{"formula": "Li2CrCl4 (lithium chromium chloride)", "sg": "C2/c", "case": "neutral Li-site vacancy (6-fold site), 28 atoms per supercell", "xc": "PBEsol+DMFT", "remark": "not the ground state", "largest lasting moment of a d shell in the paramagnet [μB]": 3.973, "largest instantaneous moment of a d shell [μB]": 4.028}
{"formula": "Cu2CrSe4 (copper chromium selenide)", "sg": "P-42m", "case": "nanosheet, layer count 1", "xc": "PBEsol+DMFT", "largest lasting moment of a d shell in the paramagnet [μB]": 0.146, "largest instantaneous moment of a d shell [μB]": 1.904}
{"formula": "NiAuSn4", "sg": "P4/mmm", "case": "(101) surface, 3.7 Å film", "xc": "PBEsol+DMFT", "largest lasting moment of a d shell in the paramagnet [μB]": 0.062, "largest instantaneous moment of a d shell [μB]": 0.963, "mass enhancement of the quasiparticles": 1.092}
{"formula": "Mg3RhAg2 intermetallic", "case": "film with its surfaces parallel to the (101) planes, ca. 9 Å thick, in the ordered crystal's own setting, outermost Ag sites occupied by Zn", "xc": "PBEsol+DMFT", "largest lasting moment of a d shell in the paramagnet [μB]": 0.030, "largest instantaneous moment of a d shell [μB]": 0.914, "mass enhancement of the quasiparticles": 1.018}
{"formula": "AlInCo2Ir2Hf2", "sg": "P-4m2", "xc": "PBEsol+DMFT", "largest lasting moment of a d shell in the paramagnet [μB]": 0.771, "largest instantaneous moment of a d shell [μB]": 1.540}
{"formula": "Sr2MnPt3Si4 (strontium manganese platinum silicide)", "sg": "C222", "case": "Co substituting for Pt (4-fold site), 1/9 substitution", "xc": "PBEsol+DMFT", "largest lasting moment of a d shell in the paramagnet [μB]": 2.826, "largest instantaneous moment of a d shell [μB]": 3.176}
{"formula": "NiPt intermetallic", "case": "film with its surfaces parallel to the (001) planes, thickness ≈ 8 Å", "xc": "PBEsol+DMFT", "largest lasting moment of a d shell in the paramagnet [μB]": 0.450, "largest instantaneous moment of a d shell [μB]": 1.068, "mass enhancement of the quasiparticles": 1.781}
{"formula": "MoBiF6 (molybdenum bismuth fluoride)", "sg": "R-3", "xc": "PBEsol+DMFT", "largest lasting moment of a d shell in the paramagnet [μB]": 2.876, "largest instantaneous moment of a d shell [μB]": 2.969}
{"formula": "W2Ir3Co3 intermetallic", "sg": "Amm2", "xc": "PBEsol+DMFT", "largest lasting moment of a d shell in the paramagnet [μB]": 0.329, "largest instantaneous moment of a d shell [μB]": 1.498}
{"formula": "NaTl2MnCl6 (sodium thallium manganese chloride)", "sg": "I4/m", "case": "neutral Cl-site vacancy (next to 1 Mn), 30 atoms per supercell", "xc": "PBEsol+DMFT", "largest lasting moment of a d shell in the paramagnet [μB]": 4.833, "largest instantaneous moment of a d shell [μB]": 4.849}
{"formula": "CuAl2-type Sn2Fe", "case": "Ti substituting for Fe, Ti doping level: 12.5%", "xc": "PBEsol+DMFT", "remark": "not the ground state", "largest lasting moment of a d shell in the paramagnet [μB]": 1.623, "largest instantaneous moment of a d shell [μB]": 2.174}
{"formula": "Au2FeCoF12 (gold iron cobalt fluoride)", "sg": "P-1", "xc": "PBEsol+DMFT", "largest lasting moment of a d shell in the paramagnet [μB]": 4.757, "largest instantaneous moment of a d shell [μB]": 4.782}
{"formula": "Pt2NiZn intermetallic", "sg": "P4/mmm", "xc": "PBEsol+DMFT", "largest lasting moment of a d shell in the paramagnet [μB]": 0.350, "largest instantaneous moment of a d shell [μB]": 1.034}
{"formula": "D03 GaFe3", "xc": "PBEsol+DMFT", "largest lasting moment of a d shell in the paramagnet [μB]": 2.350, "largest instantaneous moment of a d shell [μB]": 2.629}
{"formula": "wurtzite CdSe", "sg": "P63mc", "case": "Nb substituting for Cd, 12.5% Nb", "xc": "PBEsol+DMFT", "largest lasting moment of a d shell in the paramagnet [μB]": 2.288, "largest instantaneous moment of a d shell [μB]": 2.594}
{"formula": "MnBr2", "sg": "P63mc", "xc": "PBEsol+DMFT", "largest lasting moment of a d shell in the paramagnet [μB]": 4.870, "largest instantaneous moment of a d shell [μB]": 4.883}
{"formula": "Ti2RhCo5 intermetallic", "sg": "I4/mmm", "case": "neutral Rh-site vacancy, 32 atoms per supercell", "xc": "PBEsol+DMFT", "largest lasting moment of a d shell in the paramagnet [μB]": 0.432, "largest instantaneous moment of a d shell [μB]": 1.612}
{"formula": "Sc3Ir2CoSn3 intermetallic", "sg": "P-62m", "xc": "PBEsol+DMFT", "largest lasting moment of a d shell in the paramagnet [μB]": 0.332, "largest instantaneous moment of a d shell [μB]": 1.375}
{"formula": "CoHgC4N4S4", "sg": "I-4", "xc": "PBEsol+DMFT", "largest lasting moment of a d shell in the paramagnet [μB]": 2.744, "largest instantaneous moment of a d shell [μB]": 2.806}
{"formula": "Mn6Ca3SI17", "sg": "Cm", "xc": "PBEsol+DMFT", "largest lasting moment of a d shell in the paramagnet [μB]": 4.865, "largest instantaneous moment of a d shell [μB]": 4.878}
{"formula": "titanite-type CaGe2O5", "sg": "C2/c", "case": "Ni substituting for Ge (6-fold site), 1/8 substitution", "xc": "PBEsol+DMFT", "largest lasting moment of a d shell in the paramagnet [μB]": 0.030, "largest instantaneous moment of a d shell [μB]": 1.167}
{"formula": "RbVSe2 (rubidium vanadium selenide)", "sg": "Fddd", "xc": "PBEsol+DMFT", "largest lasting moment of a d shell in the paramagnet [μB]": 0.977, "largest instantaneous moment of a d shell [μB]": 1.960}
{"formula": "PtNi2Cu3 intermetallic", "sg": "Cm", "xc": "PBEsol+DMFT", "largest lasting moment of a d shell in the paramagnet [μB]": 0.337, "largest instantaneous moment of a d shell [μB]": 1.017, "mass enhancement of the quasiparticles": 1.811}
{"formula": "Sr2Mn2O5 (strontium manganese oxide)", "sg": "Pbam", "case": "Pb substituting for Mn, 1/8 substitution", "xc": "PBEsol+DMFT", "remark": "not the ground state", "largest lasting moment of a d shell in the paramagnet [μB]": 3.866, "largest instantaneous moment of a d shell [μB]": 3.969}